First-principles data

the gas-phase reaction Ru(cyclo[CHCHCHCHN])(EtCp) + Si(NH2)4 → Ru(cyclo[CHCHCHCHN])(NHSi(NH2)3) + EtCpH, second reactant: a molecular model of an amino group; surface modeled: silicon nitride; EtCpH: 1-ethylcyclopentadiene
functional: ωB97X-D3(BJ)
remark: the new group bends back onto the metal, which a surface may not allow
r(Ru–N) for the bond formed in the first product: 1.95 angstrom
Ru-N Mayer BO (bond formed, product 1): 0.73
q_Ru (Hirshfeld, product 1): 0.32 e

the product complex of the gas-phase ligand exchange Ru(Me-amd)2(CO)2 + SiH2I2 → Ru(Me-amd)I(CO)2 + SiH2IN(C(CH3)(NCH3))(CH3), singlet; Me-amd: N,N'-dimethylacetamidinate
functional: ωB97X-D3(BJ)
Ru-N bond length (bond that breaks during the reaction): 4.40 angstrom
Mayer bond order (MBO) of the Ru–N bond cleaved during the reaction: 0.00
Si-I bond length (bond that breaks during the reaction): 3.59 angstrom
Mayer bond order (MBO) of the Si–I bond cleaved during the reaction: 0.07
ruthenium–iodine distance for the bond that the reaction forms: 2.69 angstrom
Ru-I Mayer bond order (bond formed by the reaction): 0.80